First-principles data

1. molybdenum phosphide (space group #187), free-standing 0.95 nm diameter [2-1-10] nanowire, 16 atoms per unit cell, composition Mo8P8: PBEsol on rescaled r2SCAN geometries (remark: this method missed its lab check on elements' work functions) WF 4.49 eV
2. pristine NiSi(010) in the Pnma setting with b as the smallest lattice parameter, Cl atom (in CH3Cl2Si; bonded to Si, and to Ni of the surface) of reacted SiMeCl3 (split into CH3Cl2Si (on Ni and Si) and Cl (on Si)), 0.89 nm⁻² coverage: RPBE ΔSCF on r2SCAN+rVV10 geometries (remark: its lab check passed, but had no case like this; the thin slab distorts; the surface is metastable, as it has a lower form; other products may be lower) E_B(Cl 2p3/2) (E_F = 0, calibrated to one experimental line) 199.53 eV
3. NiAl (space group Pm-3m), randomly placed interstitial C atoms, 11.8 per 100 lattice sites, begun on the site that a learned potential chose: LDA on PBEsol geometries (remark: the interstitials may not be on their most stable site; many interstitials left their starting site; many defects may have changed form on relaxing; a cell changed shape, which a film might not allow) g(E_F), electronic density of states per atom at the Fermi level 0.37 states/(eV atom)
4. self-trapped holes (a peroxide at charge +2) in amorphous InGaZnO4 of low density (5.53 g/cm³), mean over sites at the top of the valence band, Fermi level at the conduction band minimum, against the perfect film: r²SCAN (remark: a learned potential made the glass; not checked against measurements, and a related check on crystals missed) energy required to form the defect in charge state +2 3.16 eV
5. NH2/NH-terminated amorphous Si3N4 (4.3 NH2/nm², 4.3 NH/nm²), reaction N-H* + Ge2H6 → N-GeH3* + GeH4, A = 1.16 nm², P = 10 Pa: transition-state theory on r2SCAN+rVV10 (remark: this method missed its lab check on sticking probabilities; its edge-sharing tetrahedra may be unusually reactive; one patch of a glass that a learned potential made; the slab has a lower form) activation energy of the reaction from the adsorbed state, from the local Arrhenius slope at 250 °C 1.47 eV, log10 A (s⁻¹), reaction from the adsorbed state, 250 °C 12.3, log k (base 10, k in s⁻¹) for the surface reaction from the adsorbed state at 250 °C -1.8, log10(k_−1/s⁻¹) for the reverse step at 250 °C -0.3, log10 of the reactive sticking probability at 250 °C -14.1
6. amorphous HfO2 with 6.7 OH per nm², reaction O-H* + HfCp(NMe2)3 → O-Hf(C5H5)(NMe2)2* + HNMe2 (HfCp(NMe2)3 = (cyclopentadienyl)tris(dimethylamido)hafnium) at a full inhibitor layer of aniline (bound by aniline + OH* → C6H6N* + H2O; 4.2 per nm²), less one molecule per cell,, 1.19 nm² cell, gas at 10 Pa: transition-state theory on rev-vdW-DF2//r2SCAN+rVV10 (remark: not checked against measurements; a surface atom is drawn up, over an unknown barrier; an unconfirmed saddle; one patch of a glass that a learned potential made; with estimated vibrations) activation energy of the reaction from the adsorbed state, from the local Arrhenius slope at 250 °C 1.48 eV, log k (base 10, k in s⁻¹) for the surface reaction from the adsorbed state at 250 °C -4.0, log10(k_−1/s⁻¹) for the reverse step at 250 °C 12.7, log10 of the reactive sticking probability at 250 °C -17.2
7. gas-phase reaction AlF3(PH3) → AlF3 + PH3: CCSD(T)//PBE0-D3(BJ) enthalpy of bond dissociation at 298 K 78.6 kJ mol⁻¹
8. the gas-phase reaction cyclo[CH(CH(CH3)2)CH2CH2CH(CH3)CH2CH2] → cyclo[CH(CH3)CH2CH2CHCH2CH2] + CH3CHCH3: r2SCAN-D4//PBE0-D3(BJ) (remark: not checked against measurements) reaction enthalpy at 298 K 299.3 kJ mol⁻¹
9. Si–H bond-breaking reaction of SiH(SiH3)2–H, a cluster model for Si, with F⁻(aq), extra explicit waters: 2, etchant: 1 M, mechanism: associative: PBE0-D3(BJ)/SMD//B3LYP-D4 (remark: this method missed its lab check) maximum Gibbs energy rise from the reactants or any minimum to a later transition state at 25 °C 108.2 kJ mol⁻¹, per-bond log10 TST rate (rate in s⁻¹) for 1 M etchant at T = 25 °C -6.2
10. stepped Si(001)-(2×1) with rebonded SB steps, H-terminated except at the reaction site, reaction Sb(CH3)3(g) → Sb(CH3)2* + CH3* (dissociative adsorption) at two neighbouring rebonded atoms at a step's foot (bare Si and bare Si), 4.73 nm² surface cell: RPBE//r2SCAN+rVV10 (remark: r2SCAN+rVV10 missed its lab check on barriers) energy barrier measured from the adsorbed state 1.34 eV, transition state energy with respect to the isolated reactants 0.59 eV, reverse barrier 2.80 eV
11. bare platinum(111), reaction [C5H14NSi]* + Hf(NMe2)4 → NMe2* + [C5H14NSi]Hf(NMe2)3* (Hf(NMe2)4 = tetrakis(dimethylamido)hafnium) at a full inhibitor layer of (dimethylamino)trimethylsilane (bound by SiMe3(NMe2) → SiC5H14N* + ½ H2; 1.8 per nm²), 1.67 nm² supercell: r2SCAN+rVV10 (remark: not checked against measurements) TS energy relative to separated reactants 0.91 eV, reaction barrier from the adsorbed state 1.70 eV, ΔE_rxn (separated reactants → adsorbed products) 0.31 eV
12. bare RuAl(110), surface Ru atom (bonded to H, 6 Al and 4 Ru, and to C of the adsorbate; level with the adsorbate-free surface's top heavy atom) beside reacted Sn(NMe2)4 (split into C6H18N3Sn (on Al and Ru) and C2H6N (on Al and Ru)), coverage 1.00 per nm²: r2SCAN ΔSCF on r2SCAN+rVV10 geometries (remark: its lab check passed, but had no case like this; other products may be lower) Ru 3d5/2 binding energy shift relative to the substrate peak -0.10 eV, Ru 3d5/2 initial-state shift vs. the substrate line -0.03 eV, final-state component of the Ru 3d5/2 CLS (referenced to the substrate line) -0.07 eV
13. hydrogenated a-SiCN containing 39 atom % H (Si36N22C28H54 supercell), reaction Si-H + HCl → Si-Cl + H2 of one molecule with one Si-H bond, for a representative 1.49 Å bond between the Si under attack (bound to 1 H, 2 N, 1 C) and the leaving-group H (bound to 1 Si): r2SCAN+rVV10 (remark: the glass is a bond-switching model) ZPE correction to the energy of the reactant complex (relative to the isolated molecule and pristine glass) 0.06 eV, ZPE correction to the barrier measured from the separated reactants (free gas and empty glass) -0.02 eV, vibrational zero-point term in the reaction energy (starting from the free molecule and the gas-free glass, ending with the by-product as free gas) -0.10 eV
14. amorphous multicomponent oxide with In, Ga and Zn cations in a mole ratio of 4:1:1, 12 Ga atoms, quenched sample no. 2, free of defects: r²SCAN (remark: such values missed their lab check; a learned potential made the glass) average absolute nuclear quadrupole coupling constant C_Q of ⁷¹Ga across all sites 16.2 MHz, mean gallium-71 quadrupolar coupling magnitude C_Q for the 7 atoms with 4 oxygen nearest neighbours 17.2 MHz, mean gallium-71 quadrupolar coupling magnitude C_Q for the 5 atoms with 5 oxygen nearest neighbours 14.7 MHz
15. amorphous In-Zn mixed oxide with a molar In-to-Zn ratio of 2:1, O atom (bonded to 4 In; 2.81 Å from the defect) at interstitial H (charge -1; as a hydroxyl; nearest metals In at 2.5 Å, Zn at 2.6 Å, In at 2.7 Å, In at 2.9 Å and In at 2.9 Å): HSE06 on r2SCAN geometries (remark: such values missed their lab check; a learned potential made the glass; it may ionize in a larger cell; metals trap two of the electrons, and in HSE06 such forms are almost never as stable as charge +1; includes a lasting rearrangement of the glass) electric quadrupole coupling constant C_Q of the O-17 nucleus 2.05 MHz
16. V_O in amorphous In-Ga-Zn-O (In:Ga:Zn = 5:1:6 at. ratio), number of atoms: 162, sample index: 2: HSE06 + transition-state theory with r2SCAN prefactors (remark: a learned potential made the glass; not checked against measurements; corrected for the glass's own relaxation) lg(D / cm² s⁻¹) at 100 °C for q = +2 -20.8, lg(D / cm² s⁻¹) at 200 °C for q = +2 -16.4, lg(D / cm² s⁻¹) at 300 °C for q = +2 -13.5, lg(D / cm² s⁻¹) at 400 °C for q = +2 -11.6
17. amorphous In-Zn mixed oxide with a molar In-to-Zn ratio of 1:3, O atom (bonded to 1 In and 3 Zn at 1.96 to 2.30 Å), quenched sample no. 3, free of defects: r²SCAN (remark: such values missed their lab check; a learned potential made the glass) electric quadrupole coupling constant C_Q of the O-17 nucleus 1.55 MHz, asymmetry η_Q of the quadrupole coupling tensor 0.65
18. reaction Sc(Me-amd)2* + H* → Sc(Me-amd)* + HMe-amd* on Al/Sc-terminated Al3Sc(111), HMe-amd: N,N'-dimethylacetamidine, Me-amd: N,N'-dimethylacetamidinate: harmonic transition-state theory on optB88-vdW//rev-vdW-DF2 (remark: the same calculation in rev-vdW-DF2 missed its lab check on barriers) log10 k_fwd (s⁻¹ per site, unit coverages) at 200 °C -10.9, log10 k_fwd (s⁻¹ per site, unit coverages) at 300 °C -6.8, log10 k_fwd (s⁻¹ per site, unit coverages) at 400 °C -3.9, base-10 logarithm of the per-site reverse rate constant in s⁻¹ at 300 °C and unit coverages 6.5
19. amorphous In-Ga-Zn oxide (In:Ga:Zn = 3:2:1), O atom (bonded to 3 In and 1 Ga; 2.72 Å from the defect) at an O vacancy (charge 0; the missing O was bonded to 2 In and 2 Ga; nearest metals In at 1.9 Å, Ga at 2.2 Å, In at 2.3 Å, Ga at 2.4 Å and In at 2.9 Å): HSE06 on r2SCAN geometries (remark: such values missed their lab check; a learned potential made the glass) electric quadrupole coupling constant C_Q of the O-17 nucleus 1.69 MHz
20. gaseous SnMeF, name: fluoro(methyl)tin: ωB97X-D3(BJ) d(Sn–C) 2.163 angstrom, d(Sn–F) 1.954 angstrom, ∠C–Sn–F 93 degrees
21. wurtzite AlN with 16.7% B on the cation sublattice, the B atoms occupying only every other basal plane, σ = 0, Al40B8N48 supercell, monodomain: PBEsol (remark: the same calculation in r2SCAN+rVV10 missed its lab check) piezoelectric coefficient d33 5.6 pm/V, piezoelectric coefficient d31 -2.2 pm/V, piezoelectric coefficient d15 -2.4 pm/V, substrate-clamped piezoelectric response d33,f along c 4.29 pm/V
22. amorphous Ga-Zn mixed oxide with a molar Ga-to-Zn ratio of 1:1, Ga atom (with a share of the trapped electrons; neighbours O at 1.88, 1.88 and 1.92 Å; nearest metal Ga at 2.48 Å; 4.72 Å from the defect) at an O vacancy holding one H (charge -1; as H on metal; the missing O was bonded to 2 Ga and 1 Zn; nearest metals Ga at 1.9 Å, Zn at 1.9 Å, Ga at 2.4 Å, Zn at 3.2 Å and Ga at 3.3 Å): HSE06 on r2SCAN geometries (remark: such values missed their lab check; a learned potential made the glass; metals trap two of the electrons, and in HSE06 such forms are almost never as stable as charge +1) ⁷¹Ga quadrupolar coupling constant C_Q -23.8 MHz, asymmetry η_Q of the quadrupole coupling tensor 0.47
23. lithium tantalate (space group #161), LiNbO3 structure, sheared on the (11-20) plane in the [1-100] direction, all other stresses zero: HSE06 on r2SCAN geometries (remark: the same calculation in r2SCAN missed its lab check; in r2SCAN an instability sets in before the peak) ideal shear strength (estimated at the r2SCAN peak strain) 11.1 GPa
24. hydrogenated amorphous carbon (a-C:H) with 36% H (modelled as C96H54), one HCl molecule, at one cell's lowest site, centred 2.66 Å from the nearest atom of the undisturbed glass, closest contact H to C 1.99 Å: PBE0-D3(BJ) on r2SCAN+rVV10 geometries (remark: not checked against measurements; the glass is a bond-switching model; for the intact gas, which may also react with the glass) insertion energy (from the gas phase, negative when bound) -0.57 eV
25. zinc-blende indium phosphide (space group #216), migration of the oxygen interstitial, path: the lowest for long-range travel, charge 0: HSE06 (remark: the same calculation in r2SCAN missed its lab check) volume of migration, defined as +∂E_m/∂p -3.8 Å³, rate of change of the diffusion barrier with equibiaxial tensile strain in the (001) plane, lowest value over orientations -9 meV/%, highest slope of migration energy vs. tensile biaxial strain in the (001) plane among hop orientations 64 meV/%, minimum strain derivative of the migration barrier over orientations, uniaxial stress along [110] (tensile strain positive) -5 meV/%, highest change in migration barrier per unit tensile strain over all orientations, uniaxial stress along [110] 35 meV/%
26. reaction Ta((CH3)3CN)(N(CH3)2)3(NH2)* → Ta((CH3)3CN)(N(CH3)2)3(NH)* + H* on N-terminated ε-TaN(10-11): rev-vdW-DF2 (remark: this method missed its lab check) forward barrier E_a,fwd, referenced to the adsorbed reactant 0.77 eV
27. Br2 adsorbed on bare CoSi2(111), ending in a Si-Co-Si trilayer, coverage 0.91 per nm², reacted: split into 2 × Br (on Co and Si), 1 Br-Br bond opened: r2SCAN+rVV10 (remark: not checked against measurements) reactive adsorption energy E_ads vs. gas-phase adsorbate (more negative = stronger binding) -3.81 eV
28. free pair of neutral neon and chlorine atoms, energies in the center-of-mass system, collision at zero impact parameter, lowest state found: scalar-relativistic Hartree-Fock (remark: not checked against measurements) internuclear separation at closest approach for E = 1 eV 2.052 angstrom, internuclear separation at closest approach for E = 3 eV 1.748 angstrom, internuclear separation at closest approach for E = 10 eV 1.395 angstrom, internuclear separation at closest approach for E = 30 eV 1.059 angstrom, internuclear separation at closest approach for E = 100 eV 0.785 angstrom, internuclear separation at closest approach for E = 300 eV 0.583 angstrom
29. face-centered cubic iridium, migration of the nitrogen interstitial, path: the lowest for long-range travel: r²SCAN (remark: the same calculation in PBEsol missed its lab check) volume of migration, defined as +∂E_m/∂p 0.5 Å³, rate of change of the diffusion barrier with equibiaxial tensile strain in the (111) plane, lowest value over orientations -154 meV/%, highest slope of migration energy vs. tensile biaxial strain in the (111) plane among hop orientations 28 meV/%, strain coefficient of the migration energy under uniaxial tension along [100] -5 meV/%
30. the second intermediate in the aqueous cleavage of the In-As bond of In(OH)2(H2O)-AsH2 (a cluster model of InAs) by HF2⁻, 3 further explicit waters, etchant at 1 mol/L, a path on which the metal first binds the new group; at this point: with the bond whole and a new group other than water on the metal: ωB97M-V/SMD//B3LYP-D4 WBI of the In–As bond to the leaving group 0.45, IAO partial charge of the central In 1.46 e, charge of the departing As atom in the intrinsic atomic orbital basis 0.28 e, Wiberg bond index of the newly formed In–F bond 0.36
31. thermal ALD of Rh on Rh(111) from RhCl3, then NH3, doses: 10 Pa for 2 s then 100 Pa for 10 s, with 5 s purges: a mean-field microkinetic model on optB88-vdW//rev-vdW-DF2 (worse than guessing on published processes) (remark: this model missed its lab check; depends on steps whose barriers are unknown; no growth of Rh; that may be false, as this functional puts deposition too far uphill; not yet steady) net Rh GPC at 200 °C 0.024 atoms/nm²
32. the gas-phase ion-pair formation e⁻ + VO(OH)2 → V(OH)2⁺ + O⁻ + e⁻: PBE0-D3(BJ)//ωB97X-D3(BJ) (remark: not checked against measurements) thermochemical threshold E_th(0 K) 11.96 eV